Calculations on an O atom (bonded to 2 In, 1 Ga and 1 Zn; 2.73 Å from the defect) at an O vacancy with one H 3.1 Å away (charge -1; as H on metal; the missing O was bonded to 1 In, 2 Ga and 1 Zn; the metals nearest to the vacant site are Zn at 1.6 Å, In at 2.0 Å, Ga at 2.3 Å, In at 3.2 Å and Ga at 3.4 Å) in amorphous InGaZnO4 with a low mass density of 5.24 g cm⁻³ with HSE06 on r2SCAN geometries (remark: such values missed their lab check; a learned potential made the glass; it may ionize in a larger cell; metals trap two of the electrons, and in HSE06 such forms are almost never as stable as charge +1) yield a C_Q(¹⁷O) of 2.89 MHz.

Calculations on a Li interstitial defect in B3 aluminium antimonide with DD-RSH-CAM + a hydrogenic model with r2SCAN's band mass (remark: a lower state may be missing; spin-orbit coupling matters here, and is left out; this method missed its lab check) yield a donor level (+1/0) above E_v of 1.76 eV and a donor level (+1/0) below E_c of 0.03 eV.

Calculations on Mg on Hf's site next to S on O's site in monoclinic HfO2 [P21/c] (in its lowest form at each charge) with DD-r2SCAN (remark: not checked against measurements) yield a relaxation volume ΔV_rel of the +2 charge state, Fermi energy at the valence band edge of 6.1 Å³, a relaxation volume at charge +2, Fermi level at the bottom of the conduction band of 8.6 Å³, a biaxial strain coefficient of the formation energy ((001) plane, tensile strain positive) in charge state +2, Fermi energy at the valence-band maximum of -148 meV/% and a dE^f/dε under [100] uniaxial tension, charge state +2, E_F = E_V of -7 meV/%.

With HSE06, we obtain for a vacancy on the Al sublattice next to a B substitutional on Al in wurtzite aluminium nitride (charge -1, spin 1, about C1 symmetry, nucleus: Al with 4 N at 1.88 to 1.94 Å, 1.94 Å from the atom with the most spin) a ²⁷Al quadrupolar coupling constant of 5.08 MHz, a η_EFG of 0.58, a local spin population from Voronoi analysis of -0.001 electrons, a s-orbital spin population in the atom's PAW sphere of -0.003 electrons, a p-projected spin magnetization within the atom's PAW sphere of -0.005 electrons and an integrated d spin density inside the atomic PAW sphere of 0.003 electrons.